DFT results

Compound & Symmetry & Functional & Remark & Energy of formation [eV/atom] & measured \\
\hline
lutetium oxyfluoride & #166 & GGA-PBE & - & -3.74 & - \\
RuRhAgTi & #216 & r²SCAN & - & -0.09 & - \\
Mg3Sb2 & P-3m1 & r²SCAN & - & -0.48 & formation enthalpy -68 kcal/mol \\
Hf$_{2}$TiC$_{3}$ & #164 & r²SCAN & - & -1.07 & - \\
MoRuRhAl & #99 & PET-OMat-S (machine-learned potential) & - & -0.47 & - \\
BePd$_{2}$ & #139 & LDA & - & -0.52 & - \\
YAuSn & #186 & PET-OMAD-S (machine-learned potential) & - & -0.90 & - \\
θ-tantalum nitride & #187 & MACE-MPA-0 (machine-learned potential) & - & -1.10 & TaN (hexagonal): formation enthalpy -251 kJ/mol (298 K) \\
InBNP & #156 & GGA-PBEsol & - & -0.20 & - \\
TaWMoRu & F-43m & WC & doubtful: it includes the strain energy of another functional's geometry & -0.09 & - \\
Cr3Si-type V$_{3}$Ge & - & GGA-PBEsol & - & -0.39 & formation enthalpy -141.2 kJ/mol (cubic, 298 K) \\
Zn$_{4}$Te$_{3}$Se & #215 & PET-OMAD-S (machine-learned potential) & - & -0.46 & - \\
rock-salt hafnium monoboride & - & r²SCAN & - & -0.47 & HfB (phase not stated): formation enthalpy -47 kcal/mol, or -1.02 eV/atom (298 K) \\
TaHfN & #129 & PET-OMAD-S (machine-learned potential) & - & -0.91 & - \\
Co$_{3}$NiAl$_{4}$ & #229 & revTPSS & doubtful: it includes the strain energy of another functional's geometry & -0.61 & - \\
In$_{2}$AlP$_{2}$As & #119 & vdW-DF-C09 & - & -0.29 & - \\
ZrTiGe & R3m & r²SCAN & - & -0.29 & - \\
AlB2-type titanium diboride & - & GGA-PBE & - & -1.06 & formation enthalpy -324.1 kJ/mol (hexagonal) \\
InGaSbP3 & P3m1 & LAK & doubtful: it includes the strain energy of another functional's geometry & -0.04 & - \\
LiLa$_{3}$ & #221 & PET-OMAD-S (machine-learned potential) & - & 0.00 & - \\
WRuN & #129 & vdW-DF & doubtful: it includes the strain energy of another functional's geometry & -0.13 & - \\
TaMoCAs & #156 & GGA-PBEsol & - & -0.22 & - \\
ScAuAl & #186 & r²SCAN & - & -0.81 & - \\
NbZn2 & Fd-3m & PET-MAD-S 1.6 (machine-learned potential) & - & -0.25 & - \\